When Ag2In2GeO6 (C2/m) is calculated with WC, the reciprocal of the direction-averaged inverse hole effective mass is 1.501 mₑ.
We ran GGA-PBEsol on Sb2Ge2O7 (C2/m) and found that its reciprocal of the direction-averaged inverse hole effective mass is 1.333 mₑ.
We ran HISS on GaAl4N2P3 (I-4m2) (remark: doubtful) and found that its reciprocal of the direction-averaged inverse hole effective mass is 0.400 mₑ.
When Mg2NbIr (F-43m) is calculated with r²SCAN, the reciprocal of the direction-averaged inverse hole effective mass is 0.478 mₑ.
We ran r2SCAN+D4 on CuZnGaS3 (Cm) and found that its reciprocal of the direction-averaged inverse hole effective mass is 0.517 mₑ.
When MgAl2Te4 (Ama2) is calculated with WC, the reciprocal of the direction-averaged inverse hole effective mass is 0.628 mₑ.
We ran GGA-PBEsol on Mg2GeSiAs4 (I-4) and found that its reciprocal of the direction-averaged inverse hole effective mass is 0.197 mₑ, its G_Hill is 25.91 GPa, its Young's modulus (Voigt–Reuss–Hill average) is 67.90 GPa, its elastic tensor component C11 is 92.25 GPa, its elastic tensor component C12 is 44.81 GPa and its elastic tensor component C13 is 50.23 GPa.
When NaAuBr2 (R-3m) is calculated with r²SCAN (remark: doubtful), the reciprocal of the direction-averaged inverse hole effective mass is 1.632 mₑ.
We ran LDA on a sheet of As4S3Te3 (Cm) (1 layer) and found that its reciprocal of the direction-averaged inverse hole effective mass is 0.307 mₑ.
We ran TPSS on RhAsP (P21/c) and found that its reciprocal of the direction-averaged inverse hole effective mass is 0.242 mₑ and its median energy of optical excitations is 2.947 eV.
When NaCdPS4 (I-4) is calculated with TASK, the reciprocal of the direction-averaged inverse hole effective mass is 1.828 mₑ.
When a sheet of ScSbSe2Te (Cm) (2 layers) is calculated with r2SCAN+rVV10 (remark: doubtful: the gap is so narrow that the bands may be inverted), the reciprocal of the direction-averaged inverse hole effective mass is 0.684 mₑ.
When YLuCl6 (Fm-3m) is calculated with GGA-PBEsol (remark: doubtful), the reciprocal of the direction-averaged inverse hole effective mass is 1.786 mₑ.
We ran LAK on NbIrCuAl (F-43m) (remark: doubtful: the gap is so narrow that the bands may be inverted) and found that its reciprocal of the direction-averaged inverse hole effective mass is 0.860 mₑ.
When K5H3F2 (C2/m) is calculated with PBEsol+D3 (remark: doubtful), the reciprocal of the direction-averaged inverse hole effective mass is 1.769 mₑ.
When AgSeSTaO7 (Ama2) is calculated with r2SCAN+D3(BJ), the reciprocal of the direction-averaged inverse hole effective mass is 4.084 mₑ and the ΔH_mix relative to AgSe2TaO7 (Cmcm) and AgS2TaO7 (Cmcm) is 2.609 meV per atom.
We ran r2SCAN+D3(BJ) on a 2D form of SnTeS4 (C2/m) (3 layers) and found that its reciprocal of the direction-averaged inverse hole effective mass is 0.522 mₑ.
When Pb6S2SeTe3 (C2/m) is calculated with vdW-DF2 (remark: doubtful), the reciprocal of the direction-averaged inverse hole effective mass is 0.134 mₑ.
We ran GGA-PBEsol on Sr2B4SnPbS12 (P-1) (remark: doubtful) and found that its reciprocal of the direction-averaged inverse hole effective mass is 0.799 mₑ.
We ran GGA-PBEsol on Cd4HgS4Te (Imm2) (remark: doubtful: the gap is so narrow that the bands may be inverted) and found that its reciprocal of the direction-averaged inverse hole effective mass is 0.123 mₑ.
We ran r²SCAN on In2Al2PAs3 (P-4m2) and found that its reciprocal of the direction-averaged inverse hole effective mass is 0.205 mₑ.
When CaHgI2 (R-3m) is calculated with N12, the reciprocal of the direction-averaged inverse hole effective mass is 2.510 mₑ.
When a sheet of CaMgP2Se6 (R3) (2 layers) is calculated with r2SCAN+D3(BJ), the reciprocal of the direction-averaged inverse hole effective mass is 0.820 mₑ.
When Rb2MgCdF6 (Fm-3m) is calculated with r²SCAN (remark: doubtful), the reciprocal of the direction-averaged inverse hole effective mass is 7.176 mₑ.
We ran r²SCAN on Ti4Fe2PdPtSb4 (I-4) (remark: doubtful) and found that its reciprocal of the direction-averaged inverse hole effective mass is 0.685 mₑ.
We ran vdW-DF2 on Ra4TeSH4 (Cmmm) (remark: doubtful) and found that its reciprocal of the direction-averaged inverse hole effective mass is 2.561 mₑ.
We ran mBEEF on CdHg2ZnS4 (I-42m) and found that its reciprocal of the direction-averaged inverse hole effective mass is 0.265 mₑ.
When Rb2KNb3O9 (P3m1) is calculated with HSE (remark: doubtful), the reciprocal of the direction-averaged inverse hole effective mass is 1.722 mₑ.
We ran LDA on CaPb3O2Po2 (Imma) (remark: doubtful) and found that its reciprocal of the direction-averaged inverse hole effective mass is 0.341 mₑ.
We ran rev-vdW-DF2 on SiSTe (P21/c) and found that its reciprocal of the direction-averaged inverse hole effective mass is 1.295 mₑ, its G_Hill is 6.12 GPa, its Young's modulus (Voigt–Reuss–Hill average) is 16.09 GPa and its polycrystalline Poisson's ratio ν (Hill average) is 0.315.
When SrMg2I6 (C2/m) is calculated with LDA, the reciprocal of the direction-averaged inverse hole effective mass is 0.772 mₑ.
When Al2TeSe4 (I4/m) is calculated with sX-LDA, the reciprocal of the direction-averaged inverse hole effective mass is 0.890 mₑ.